Q: What does PET-OMat-S (machine-learned potential) give for LaCo2SiGe (space group No. 107)?
A: The lowest optical phonon at the zone centre (negative if imaginary) is 134.6 cm⁻¹.

Q: What does r2SCAN meta-GGA give for Sc3NiCu2 (space group No. 65)?
A: The lowest optical phonon at the zone centre (negative if imaginary) is 47.67 cm⁻¹.

Q: What does SevenNet-0 (machine-learned potential) give for InGa2B2Sb5 (space group No. 160) (at 1.5 GPa) (remark: doubtful: it relaxed to a cell whose proportions differ from the given one's by over 8%)?
A: The lowest optical phonon at the zone centre (negative if imaginary) is 18.72 cm⁻¹.

Task: estimate the r²SCAN+D3(BJ) result for Y2H2ClI3 (space group P3m1).
Answer: lowest optical phonon at the zone centre (negative if imaginary) 16.70 cm⁻¹